AuInSn [Amm2], -2% strain applied along the [001] axis | LDA | calculated band gap 0.00 eV
MoCo2Al [Fm-3m], -1.5% strain applied along the [001] axis | r2SCAN | density of states within about 0.2 eV of the Fermi level 0.552 states/eV per atom | mean Fermi velocity 3.162 10⁵ m/s | spin polarisation near the Fermi level 92.03 % | largest spin moment on one atom 1.320 μB
zinc-blende InAs, under biaxial strain of -1.6% in the (001) plane | LDA | energy relative to the unstrained cell 3.481 meV/atom | mean in-plane stress, positive in tension -1.308 GPa
Al2NP [P3m1], (0001) plane strained biaxially by +2%, remaining dimensions unchanged | r2SCAN | lowest optical phonon at the zone centre (negative if imaginary) 160.6 cm⁻¹
LiPdIn2 [Fm-3m] | PBEsol | density 8.274 g/cm³ | mean distance to the nearest neighbour 2.817 Å | lattice constant a 6.506 Å | mean distance from the In site to its 8 nearest neighbours 2.817 Å
rock-salt InSe [Fm-3m] | PBE | density of states within about 0.2 eV of the Fermi level 0.516 states/eV per atom | mean Fermi velocity 8.152 10⁵ m/s | shear modulus (Hill average) 11.84 GPa | Young's modulus (Hill average) 32.94 GPa | elastic constant C11 62.22 GPa | elastic constant C12 44.70 GPa
ordered Sn0.25Ge0.25Si0.5O2 [Pm], at a pressure of 5 GPa | PBE | longest distance from Ge to its first shell of neighbours 1.921 Å | change in volume -2.122 %
Ge5SiN8 [I-4], +2.4% biaxial strain in the (001) plane, other dimensions held | PBE0@PBE | calculated band gap 3.84 eV
ordered Ga0.4Al0.6N [I-4m2], at a pressure of 6 GPa | r2SCAN | electron effective mass 0.29 electron masses
rutile NiF2 [P42/mnm] | PBEsol (remark: without LO-TO splitting) | highest zone-center phonon 494 cm⁻¹
HfTi3Si4 [Pm], Pm order with 40% unlike pairs | PBEsol | density of states within about 0.4 eV of the Fermi level 0.377 states/eV per atom | energy relative to the Pm order with 30% unlike pairs 4.054 meV/atom
Rb2BaMgP2O8 [P-3m1] | PBEsol | elastic constant C33 153.6 GPa | elastic constant C44 26.59 GPa | Poisson's ratio (Hill average) 0.283 | longitudinal speed of sound in a polycrystal 5.395 km/s | transverse speed of sound in a polycrystal 2.968 km/s | elastic Debye temperature 410.5 K
TaMoS4 [Cm], under biaxial strain of +0.75% in the (100) plane | PW91 | density of states within about 0.2 eV of the Fermi level 0.445 states/eV per atom
theta-CuGa2 [P4/mmm], (001) plane strained biaxially by -2.25%, remaining dimensions unchanged | PBEsol (remark: without LO-TO splitting) | highest zone-center phonon 258 cm⁻¹
half-Heusler LuPtBi | PBE | volume 25.1 Å³ per atom
ordered Zr0.25Hf0.75Si0.5Ge0.5 [Pm] | SevenNet-l3i5 (machine-learned potential) | formation energy -0.77 eV per atom
hexagonal BaVSe3 [P63/mmc], +1% biaxial strain in the (0001) plane | PBEsol (remark: doubtful: the k-mesh, or the interpolation on it, may be too coarse) | magnetic moment 0.16 μB per atom
monoclinic HfO2 [P21/c] | PBE | electron effective mass 1.35 electron masses
ordered Mg0.5Zn0.5 [P63/mmc] | PBE | lattice constant a 5.302 Å | lattice constant c 8.984 Å | density 4.086 g/cm³ | mean distance to the nearest neighbour 2.783 Å | shortest distance from Zn to its first shell of neighbours 2.572 Å | longest distance from Zn to its first shell of neighbours 2.744 Å
ordered W0.4Mo0.6 [R-3m], at a pressure of 5 GPa | PBEsol | calculated band gap 0.00 eV
LiGeNO [Pca21] | PBE+D3(BJ) | formation energy -1.24 eV per atom
VFeCoGe [F-43m], -0.75% strain applied along the [111] axis | PET-OMat-S (machine-learned potential) | energy relative to the unstrained cell 0.580 meV/atom | uniaxial stress, positive in tension -2.018 GPa
ordered AgTa0.5Nb0.5O3 [R3], under biaxial strain of +1% in the (0001) plane | PBE | energy relative to the unstrained cell 1.466 meV/atom | mean in-plane stress, positive in tension 2.071 GPa
CaFe2O4 [Cmcm] | PBE | density of states within about 0.4 eV of the Fermi level 0.542 states/eV per atom | spin polarisation near the Fermi level -22.00 % | largest spin moment on one atom 3.612 μB; vs lab value: CaFe2O4 (Pnma): ordered moment 4 μB (for Fe, 4.2 K)
RuMo2Si6 [P-3m1], at a pressure of 6 GPa | WC | density of states within about 0.2 eV of the Fermi level 0.532 states/eV per atom
Li3La [P4/mmm] | PBE | density of states within about 0.2 eV of the Fermi level 1.596 states/eV per atom | mean Fermi velocity 1.779 10⁵ m/s | energy relative to the Fm-3m structure 78.65 meV/atom
Fe2CoCu [P2/m], under biaxial strain of +1.2% in the (001) plane | PBE | magnetic moment 1.70 μB per atom
akimotoite (MgSiO3), at a pressure of 2.5 GPa | PBE+D3 | calculated band gap 5.91 eV; vs lab value: MgSiO3 (enstatite, Pbca) at ambient pressure: band gap 8.8 eV (300 K, normal-incidence specular reflectance)
WS2 [Fd-3m] | r2SCAN | density of states within about 0.4 eV of the Fermi level 0.498 states/eV per atom | shear modulus (Hill average) 54.68 GPa | Young's modulus (Hill average) 134.9 GPa | elastic constant C11 150.9 GPa | elastic constant C12 50.95 GPa | elastic constant C44 58.05 GPa; vs lab value: WS2 (P63/mmc): Young's modulus 302.4 GPa (monolayer)
CaMgAsI [Pmm2], (001) plane strained biaxially by +1.5%, remaining dimensions unchanged | PBEsol | mean distance to the nearest neighbour 2.749 Å | shortest distance from I to its first shell of neighbours 3.106 Å | longest distance from I to its first shell of neighbours 3.158 Å
YMn3Si2 [P6/mmm] | PBE | lattice constant a 9.039 Å | lattice constant c 3.782 Å
Rb2N2O3Se2S [Pm], under biaxial strain of +1.6% in the (001) plane | PBEsol | longest distance from N to its first shell of neighbours 1.250 Å | strain normal to the (001) plane -0.625 %